[rVV10] CdCl2-type cobalt chloride: lowest zone-center optical phonon frequency (negative if imaginary) = 151.4 1/cm
[PBEsol] 4H-silicon carbide (#186), (112̄0) biaxial strain, ε = +2%: lowest zone-center optical phonon frequency (negative if imaginary) = 186.5 1/cm, mean clamped-ion dielectric constant = 7.319, direction-averaged n(0) = 2.705; vs experimental value: unstrained SiC (4H, P63mc): electronic permittivity 6.56 (in the basal plane), refractive index 2.7
[PBEsol] PtPdNi₂Si₄ (#6), (010) biaxial strain, ε = +1.6%: longest Si–neighbour distance in the first coordination sphere = 2.736 Å, lattice strain perpendicular to the (010) planes = -2.096 %
[optB88-vdW] ordered Zr₀.₇₅Hf₀.₂₅O₂ (#115): calculated direct band gap = 4.129 eV
[GW (G₀W₀@PBE)] lead titanate (PbTiO₃) (#38): calculated direct band gap = 3.816 eV
[PBE] W2MoO9 (Cmmm), +2% uniaxial strain along [010]: V/N = 16 Å3/atom
[PET-OMat-S (machine-learned potential)] NbWCN (#25): formation energy per atom = -0.6 eV/atom
[MACE-MPA-0 (machine-learned potential)] AuCuAl₄ (#97), +2% [001] uniaxial strain: E_strain = 2.757 meV per atom, uniaxial tensile stress (negative in compression) = 2.586 GPa
[PBEsol] LaIn₃ (#221): V/N = 26 Å3/atom
[r²SCAN+SOC] SnSi₂CGe₂ (#156), (0001) biaxial strain, ε = -1%: V/N = 19 Å3/atom
[BLYP] SrHfTe₆, nanosheet, biaxial strain ε∥ = +2% (remark: doubtful): work function = 5.4 eV
[r2SCAN] In2PSb (P3m1), P3m1 order with 50% unlike pairs: energy per atom referenced to the P3m1-ordered phase with 25% unlike pairs = 2.853 meV per atom
[PBE] Ag₃Cu₃Sn₂ (#6), -1% [001] uniaxial strain: V/N = 17 Å3/atom
[PBE] ScGaP₂ (#156), pressurized to 6 GPa: V/N = 22 Å3/atom
[MACE-MPA-0 (machine-learned potential)] Li₄CoZnIn₂ (#160): lowest zone-center optical phonon frequency (negative if imaginary) = 68.31 1/cm
[r2SCAN] ordered Hf₀.₅Ti₀.₅NbO₄ (#6), pressurized to 8 GPa: density of states within about 0.4 eV of the Fermi energy = 0.419 states/eV per atom
[revPBE] niobium nitride (NbN) (#186): formation energy per atom = -0.8 eV/atom; vs experimental value: NbN (phase not stated): formation enthalpy -1.28 eV/atom (298 K)
[rev-vdW-DF2] TaMoS₂Te₂ (#187), +1.6% [0001] uniaxial strain, lateral dimensions fixed: density of states within about 0.2 eV of the Fermi energy = 0.714 states/eV per atom, E_strain = 0.601 meV per atom, uniaxial tensile stress (negative in compression) = 0.701 GPa
[WC] Sr₂TiNbO₆ (#123), (110) biaxial strain, ε = +2.4%: density of states within about 0.2 eV of the Fermi energy = 0.219 states/eV per atom, E_strain = 16.81 meV per atom, mean in-plane normal stress in the tension-positive convention = 8.524 GPa
[PET-OMat-S+D3(BJ) (machine-learned potential)] Mg3SeTe2 (P3m1): lowest zone-center optical phonon frequency (negative if imaginary) = 21.03 1/cm
[PBEsol] beta-germanium nitride (#176), (0001) biaxial strain, ε = -3%: E_strain = 30.58 meV per atom, mean in-plane normal stress in the tension-positive convention = -12.65 GPa
[PBE] lead carbonate (PbCO₃) (#62): direction-averaged hole mass mh (harmonic mean) = 1.050 m0
[PBEsol] Cu₂CdSnO₄ (#164): magnetization M = 0.1 μ_B/atom
[LDA] ordered ZrS₀.₅Se₀.₅Te (#156): V/N = 26 Å3/atom